First-principles data

Compound	Space group	Case	Functional	Mean distance to the nearest neighbour [Å]	Shortest distance from P to its first shell of neighbours [Å]	Longest distance from P to its first shell of neighbours [Å]
GaAl$_{3}$B$_{2}$P$_{6}$	Cm	-4.5% biaxial strain in the (100) plane, other dimensions held	PBE	2.096	1.939	2.345